Calculated properties

Crystal	Case	Method	Remark	Result
a-InGaZnO (In:Ga:Zn = 3:1:2)	Zn atom (neighbours O at 1.91, 1.91 and 2.01 Å; H at 1.70 Å; nearest metal In at 2.97 Å; 1.7 Å from the defect) at interstitial H (charge -1; as H on metal; nearest metals Zn at 1.7 Å, In at 1.9 Å, In at 2.2 Å, In at 2.8 Å and In at 3.2 Å)	HSE06 on r2SCAN geometries	such values missed their lab check; a learned potential made the glass; usually not the lowest form at this charge	⁶⁷Zn quadrupolar coupling constant C_Q 24.6 MHz; electric field gradient asymmetry parameter 0.68
a-InGaZnO (In:Ga:Zn = 3:2:1)	Zn atom (bonded to 4 O and 1 H; to 4 O without the defect; 1.83 Å from the defect) at an O vacancy holding one H (charge -1; as H on metal; the missing O was bonded to 1 In, 1 Ga and 1 Zn; nearest metals Zn at 1.9 Å, Ga at 1.9 Å, In at 2.2 Å, Ga at 3.2 Å and In at 3.7 Å)	r²SCAN	such values missed their lab check; a learned potential made the glass; metals trap two of the electrons, and in HSE06 such forms are almost never as stable as charge +1	⁶⁷Zn quadrupolar coupling constant C_Q -13.0 MHz; electric field gradient asymmetry parameter 0.72
amorphous In-Ga-Zn oxide (In:Ga:Zn = 2:1:3)	Zn atom (bonded to 4 O at 1.95 to 2.04 Å), defect-free, quenched sample 7	r²SCAN	such values missed their lab check; a learned potential made the glass	⁶⁷Zn quadrupolar coupling constant C_Q -12.5 MHz; electric field gradient asymmetry parameter 0.66
amorphous In-Zn oxide (In:Zn = 2:1)	Zn atom (bonded to 5 O; 2.53 Å from the defect) at interstitial H (charge -1; as a hydroxyl; nearest metals Zn at 2.4 Å, Zn at 2.5 Å, In at 2.7 Å, In at 2.8 Å and In at 3.0 Å)	HSE06 on r2SCAN geometries	such values missed their lab check; a learned potential made the glass; metals trap two of the electrons, and in HSE06 such forms are almost never as stable as charge +1; includes a lasting rearrangement of the glass	⁶⁷Zn quadrupolar coupling constant C_Q 22.8 MHz
a-InGaZnO (In:Ga:Zn = 4:1:1)	Zn atom (bonded to 4 O at 1.92 to 2.07 Å), non-defective cell, melt-quench realization 7	HSE06 on r2SCAN geometries	such values missed their lab check; a learned potential made the glass	⁶⁷Zn quadrupolar coupling constant C_Q 20.2 MHz
amorphous ternary oxide containing indium and zinc in a mole ratio of 1 to 2	Zn atom (bonded to 4 O; to 5 O without the defect; 2.87 Å from the defect) at an O vacancy with one H 2.9 Å away (charge -1; as H on metal; the missing O was bonded to 1 In and 3 Zn; the metals nearest to the vacant site are Zn at 1.5 Å, Zn at 1.6 Å, Zn at 1.9 Å, In at 2.7 Å and In at 2.9 Å)	HSE06 on r2SCAN geometries	such values missed their lab check; a learned potential made the glass; metals trap two of the electrons, and in HSE06 such forms are almost never as stable as charge +1	⁶⁷Zn quadrupolar coupling constant C_Q -19.2 MHz
amorphous ternary oxide containing gallium and zinc in a mole ratio of 1 to 5	Zn atom (bonded to 4 O; 2.88 Å from the defect) at an O vacancy holding one H (charge -1; as H on metal; the missing O was bonded to 1 Ga and 2 Zn; nearest metals Ga at 1.5 Å, Zn at 1.5 Å, Zn at 1.9 Å, Zn at 3.1 Å and Zn at 3.2 Å)	r²SCAN	such values missed their lab check; a learned potential made the glass; it may ionize in a larger cell; metals trap two of the electrons, and in HSE06 such forms are almost never as stable as charge +1	⁶⁷Zn quadrupolar coupling constant C_Q -20.3 MHz; electric field gradient asymmetry parameter 0.75
amorphous Ga-Zn oxide (Ga:Zn = 1:2)	Zn atom (bonded to 5 O; 3.72 Å from the defect) at an O vacancy holding two H (charge +2; as one H on metal and a hydroxyl; the missing O was bonded to 1 Ga and 3 Zn; nearest metals Ga at 1.7 Å, Zn at 2.3 Å, Zn at 2.8 Å, Zn at 3.0 Å and Zn at 3.4 Å)	r²SCAN	such values missed their lab check; a learned potential made the glass	⁶⁷Zn quadrupolar coupling constant C_Q -13.2 MHz; electric field gradient asymmetry parameter 0.68